Calculated properties

formula  case  method  remark  result
TiN(111) fully covered by NH groups sitting where the next N atoms would be  reaction N-H* + Hf(OtBu)4 → N-Hf(OtBu)3* + tBuOH (Hf(OtBu)4 = tetrakis(tert-butoxo)hafnium), 1.47 nm² slab cell, gas phase at 10 Pa  transition-state theory on r²SCAN+rVV10  this method missed its lab check on sticking probabilities; the saddle covers only part of the step  Arrhenius activation energy at 250 °C, relative to the adsorbed state 0.81 eV; log10(A / s⁻¹) for the reaction from the adsorbed state at 250 °C 10.2; log10 of the forward rate constant from the adsorbed state (s⁻¹) at 250 °C 2.4; log10(k_−1/s⁻¹) for the reverse step at 250 °C 9.2; base-10 logarithm of the reactive sticking coefficient, 250 °C -8.2
amorphous SiO$_2$ surface with an OH density of 4.1 nm⁻²  reaction Mo(CO)6 → Mo(CO)5* + CO at a full inhibitor layer of (dimethylamino)dimethyl(octyl)silane (bound by SiMe2(nOct)(NMe2) + H* → SiC10H23* + C2H7N; 2.8 per nm²), 1.45 nm² slab cell, gas phase at 10 Pa  transition-state theory on HSE06-D3(BJ)//r²SCAN+rVV10  not checked against measurements; a higher saddle may lie on the way; an unconfirmed saddle; one patch of a glass that a learned potential made; the slab has a lower form; with estimated vibrations  Arrhenius activation energy at 250 °C, relative to the adsorbed state 3.01 eV; log10 of the forward rate constant from the adsorbed state (s⁻¹) at 250 °C -16.9; log10(k_−1/s⁻¹) for the reverse step at 250 °C 10.9; base-10 logarithm of the reactive sticking coefficient, 250 °C -26.8
chlorinated monoclinic HfO$_2$($\bar{1}$11) slab with a terminal Cl density of 2.3 nm⁻² and a bridging Cl density of 6.9 nm⁻²  reaction Cl* + Hf(NEtMe)4 → NEtMe* + HfCl(NEtMe)3 (Hf(NEtMe)4 = tetrakis(ethylmethylamido)hafnium), 1.31 nm² slab cell, gas phase at 10 Pa  transition-state theory on rev-vdW-DF2//r²SCAN+rVV10  this method missed its lab check on sticking probabilities; includes the strain of a crowded layer  Arrhenius activation energy at 250 °C, relative to the adsorbed state 1.61 eV; log10 of the forward rate constant from the adsorbed state (s⁻¹) at 250 °C -5.9; log10(k_−1/s⁻¹) for the reverse step at 250 °C -4.5; base-10 logarithm of the reactive sticking coefficient, 250 °C -19.2
bare W(110) slab  reaction Mo(cht)(CO)3 → Mo(cht)(CO)2* + CO* (Mo(cht)(CO)3 = tricarbonyl(cycloheptatriene)molybdenum) at a full inhibitor layer of pyridine (bound by pyridine → C5H4N* + ½ H2; 4.7 per nm²), 1.48 nm² slab cell, gas phase at 10 Pa  transition-state theory on r²SCAN+rVV10  not checked against measurements; a higher saddle may lie on the way; the inhibitors move aside, over an unknown barrier; with estimated vibrations  Arrhenius activation energy at 250 °C, relative to the adsorbed state 2.33 eV; log10(A / s⁻¹) for the reaction from the adsorbed state at 250 °C 9.7; log10 of the forward rate constant from the adsorbed state (s⁻¹) at 250 °C -12.7; log10(k_−1/s⁻¹) for the reverse step at 250 °C -11.4; base-10 logarithm of the reactive sticking coefficient, 250 °C -25.7
bare Cu(111) slab  reaction [C2H3O2]* + Ru(PhEt)(Et-chd) → [C2H3O2]Ru(PhEt)* + Et-chd (Ru(PhEt)(Et-chd) = (1-ethyl-1,4-cyclohexadiene)(ethylbenzene)ruthenium) at a full inhibitor layer of acetic acid (bound by AcOH → C2H3O2* + ½ H2; 6.7 per nm²), less one molecule per cell,, 1.48 nm² slab cell, gas phase at 10 Pa  transition-state theory on r²SCAN+rVV10  not checked against measurements; from a constrained structure, not a true saddle; the products lie above the transition state; with estimated vibrations  Arrhenius activation energy at 250 °C, relative to the adsorbed state 1.42 eV; log10(A / s⁻¹) for the reaction from the adsorbed state at 250 °C 15.9; log10 of the forward rate constant from the adsorbed state (s⁻¹) at 250 °C 2.2; base-10 logarithm of the reactive sticking coefficient, 250 °C -15.5